Computed values

Mg2HfO4 (Fd-3m), negative charge carriers (e⁻) / r2SCAN with spin–orbit coupling / peak τ-scaled power factor σS²/τ at 300 K 2.6 ×10¹⁰ W/(m K² s) / peak τ-scaled power factor σS²/τ at 600 K 7.2 ×10¹⁰ W/(m K² s) / peak τ-scaled power factor σS²/τ at 900 K 13 ×10¹⁰ W/(m K² s)
Sn4GeSe5 (I4), p-type carriers / HSE06 with spin–orbit coupling / peak thermoelectric power factor per relaxation time at 300 K for a thermopower magnitude of 100 μV/K or more 9.4 ×10¹⁰ W/(m K² s) / peak thermoelectric power factor per relaxation time at 600 K for a thermopower magnitude of 100 μV/K or more 60 ×10¹⁰ W/(m K² s)
tetragonal KN3, negative charge carriers (e⁻) / HSE06 with spin–orbit coupling / peak τ-scaled power factor σS²/τ at 300 K 7.7 ×10¹⁰ W/(m K² s) / peak τ-scaled power factor σS²/τ at 600 K 26 ×10¹⁰ W/(m K² s) / peak τ-scaled power factor σS²/τ at 900 K 43 ×10¹⁰ W/(m K² s)
ScWN3 (P21/m), negative charge carriers (e⁻) / r2SCAN with spin–orbit coupling / peak thermoelectric power factor per relaxation time at 300 K for a thermopower magnitude of 100 μV/K or more 3.7 ×10¹⁰ W/(m K² s) / peak thermoelectric power factor per relaxation time at 600 K for a thermopower magnitude of 100 μV/K or more 18 ×10¹⁰ W/(m K² s)